Q: What does HISS give for interstitial O near the interfaces of the Hf0.5Zr0.5O2/SiO2 stack on Si(001) (1.5 Å into the amorphous SiO2 from interface 3, the second interface of SiO2 with Hf0.5Zr0.5O2, bonded to 1 O + 1 Si at charge 0, bonded to 2 Si at charge -2) (remark: one site in one model; not converged with the cell's size; the same calculation in HSE06 missed its lab check)?
A: The effective correlation energy U for defect charge q = -1 is -1.32 eV.

Q: What does HSE06 give for Si on Hf's site near the interface of monoclinic HfO2(001) on amorphous SiO2 (5.8 Å into the monoclinic HfO2 from interface 1, at a site bonded to 7 O) (remark: one site in one model; includes a wider rearrangement of the stack; involves a charge at which the stack's own anions bond to each other; its depth differs with its charge; this method missed its lab check)?
A: The effective correlation energy U for defect charge q = +1 is -0.65 eV.

Task: estimate the TASK result for gallium on the silicon site near the interface of Si3N4 on polar-face Al0.25Ga0.75N (1.7 Å into amorphous Si3N4 from interface 1 (metal-polar Al0.25Ga0.75N(0001)/Si3N4), site bonded to 4 N) (remark: one site in one model; involves a charge at which the stack's own anions bond to each other; the same calculation in HSE06 missed its lab check).
Answer: effective correlation energy U for defect charge q = 0 0.73 eV

Q: What does r2SCAN give for an O vacancy near the interface of Al2SiO5 on GaN(0001) (5.0 Å into the amorphous Al2SiO5 from interface 1, the Ga face, (0001), of GaN against Al2SiO5, at a site bonded to 2 Al + 1 Si) (remark: one site in one model; not converged with the cell's size; a lower structure may be missing; the same calculation in HSE06 missed its lab check)?
A: The effective correlation energy U for defect charge q = +1 is -1.12 eV.

Task: estimate the HSE06 result for an O vacancy near the interface of monoclinic ZrO2(001) on amorphous SiO2 (0.6 Å into the amorphous SiO2 from interface 2, at a site bonded to 1 Si + 1 Zr) (remark: one site in one model; not converged with the cell's size; this method missed its lab check).
Answer: effective correlation energy U for defect charge q = +1 -0.99 eV

Task: estimate the r2SCAN result for an O vacancy near the interface of HfSiO4 on Si(001) (2.7 Å into the amorphous HfSiO4 from interface 1, the upper (001) face of Si against HfSiO4, at a site bonded to 2 Hf + 1 Si) (remark: one site in one model; includes a wider rearrangement of the stack; not converged with the cell's size; a lower structure may be missing; the same calculation in HSE06 missed its lab check).
Answer: effective correlation energy U for defect charge q = +1 -0.64 eV

Q: What does HISS give for V_Ge near the GeO2/Ge(001) interface (2.1 Å into the Ge from interface 1, Ge coordination 4) (remark: one site in one model; the defect moves or rebonds away from this site; includes a wider rearrangement of the stack; not converged with the cell's size; the same calculation in HSE06 missed its lab check)?
A: The effective correlation energy U for defect charge q = -1 is 0.34 eV and the effective correlation energy U for defect charge q = -2 is 1.23 eV.

Q: What does r2SCAN+rVV10 give for interstitial H near the interface of amorphous Al2O3 on SnO(001) (0.0 Å into the SnO from interface 1, bonded to 1 O at charge +1, bonded to 1 Sn at charge -1) (remark: one site in one model; includes a wider rearrangement of the stack; the H stays a proton, with its electrons on the stack's own atoms; its depth differs with its charge; the same calculation in HSE06 missed its lab check)?
A: The effective correlation energy U for defect charge q = 0 is -2.08 eV.

Task: estimate the HSE06 result for interstitial C near the interface of Al2O3 on 4H-SiC(0001) (0.5 Å into the amorphous Al2O3 from interface 2, the C face, (000-1), of 4H-SiC against Al2O3, bonded to 1 C + 3 Si at charge +2, bonded to 2 Al + 1 C + 1 Si at charge -4) (remark: one site in one model; includes a wider rearrangement of the stack; involves a charge that breaks a bond of the interface's own; the defect moves or rebonds away from this site; not converged with the cell's size; this method missed its lab check).
Answer: effective correlation energy U for defect charge q = -3 0.20 eV

Q: What does r2SCAN give for oxygen vacancy near the interface of silicon (110) with SiO2 (at a depth of 2.6 Å in amorphous SiO2 from interface 2, 2-fold coordinated by Si) (remark: one site in one model; the carrier is trapped on other atoms nearby; its rebonding leaves an atom further out short of a bond; the same calculation in HSE06 missed its lab check)?
A: The effective correlation energy U for defect charge q = +1 is -1.17 eV.

Task: estimate the DD-PBE0 result for self-trapped holes (a peroxide at charge +2) in amorphous InGaZnO4 of low density (5.53 g/cm³) (within a few angstroms of a valence-band-edge oxygen atom, originally with one gallium neighbor at 1.95 Å and zinc neighbors at 1.97, 2.04 and 2.08 Å) (remark: a learned potential made the glass; not checked against measurements, and a related check on crystals missed; a single hole may be bound too weakly; one site in one model; includes a lasting rearrangement of the glass; a lower form of another sort isn't counted).
Answer: effective two-electron correlation energy (U_eff) -1.73 eV

Q: What does DD-PBE0 give for the O-site N dopant in amorphous InGaZnO (In/Ga/Zn = 3/1/1) (original O-site coordination: 1 Zn + 2 In at 1.92, 2.06 and 2.08 Å, respectively) (remark: a learned potential made the glass; not checked against measurements, and a related check on crystals missed; a single hole may be bound too weakly; one site in one model; includes a lasting rearrangement of the glass)?
A: The effective two-electron correlation energy (U_eff) is -0.24 eV.

Task: estimate the TASK result for H_i point defect near the interface of a-La2O3 on a-SiO2 (1.8 Å from interface 2 in a-La2O3, bonded to 1 O for q = +1 and to 3 La for q = -1) (remark: one site in one model; includes a wider rearrangement of the stack; the H stays a proton, with its electrons on the stack's own atoms; not converged with the cell's size; the same calculation in HSE06 missed its lab check).
Answer: effective correlation energy U for defect charge q = 0 -2.78 eV

Q: What does HSE06+D3(BJ) give for a vacant O site near the amorphous HfO2/monolayer WSe2 interface (at a depth of 6.3 Å in amorphous HfO2 from interface 1, 3-fold coordinated by Hf) (remark: one site in one model; a nearby site is lower; a lower state of another sort isn't counted; includes a wider rearrangement of the stack; not converged with the cell's size; a lower structure may be missing; this method missed its lab check)?
A: The effective correlation energy U for defect charge q = +1 is -0.17 eV.

Q: What does r2SCAN give for a near-interface Ga vacancy, HfO2 on (110) GaAs (5.0 Å into GaAs from interface 2, lower (110) face of GaAs against HfO2, site bonded to 4 As) (remark: one site in one model; the defect moves or rebonds away from this site; the same calculation in HSE06 missed its lab check)?
A: The effective correlation energy U for defect charge q = +2 is -0.53 eV and the effective correlation energy U for defect charge q = +1 is 1.08 eV.

Task: estimate the TASK result for H_i near a-SiO2 on β-Ga2O3(-201) (1.6 Å from interface 2 in a-SiO2, bonded to 1 O for q = +1 and to 1 Ga for q = -1) (remark: one site in one model; the H stays a proton, with its electrons on the stack's own atoms; its depth differs with its charge; the same calculation in HSE06 missed its lab check).
Answer: effective correlation energy U for defect charge q = 0 -5.06 eV